{"compound": "Ru(0001), with a quarter layer of O in hcp hollows (2×2)", "system": "reaction Hf(NMe2)4 → C8H23HfN4* + H* (by C-H scission, on the surface's metal atoms; Hf(NMe2)4 = tetrakis(dimethylamido)hafnium) at a full inhibitor layer of (dimethylamino)trimethylsilane (bound by SiMe3(NMe2) → SiC3H9* + C2H6N*; 1.1 per nm²), less one molecule per cell,, 1.76 nm² cell, gas at 10 Pa", "method": "transition-state theory on rev-vdW-DF2//r2SCAN+rVV10", "remark": "not checked against measurements; assumes that the H is carried off; with estimated vibrations", "log10 of the net rate per site in s⁻¹, ignoring competing reactions (150 °C)": 4.0, "log10 of the net rate per site in s⁻¹, ignoring competing reactions (250 °C)": 4.1, "log10 of the net rate per site in s⁻¹, ignoring competing reactions (350 °C)": 4.0}
{"compound": "amorphous HfO2 surface bearing 6.7 OH groups per nm²", "system": "reaction O-H* + MoO2Cl2 → O-MoO2Cl* + HCl at a full inhibitor layer of 3-hexyne (bound by hexyne + H* → C6H11*; 2.5 per nm²), less one molecule per cell,, 10 Pa gas pressure, 1.19 nm² cell", "method": "transition-state theory on r2SCAN+rVV10", "remark": "not checked against measurements; one patch of a glass that a learned potential made; with estimated vibrations", "Arrhenius activation energy of desorption of the gaseous product (400 °C) [eV]": 0.48, "log10 of the prefactor of desorption of the gaseous product in s⁻¹ (400 °C)": 15.7, "log10 of the rate constant of desorption of the gaseous product in s⁻¹ (400 °C)": 12.1}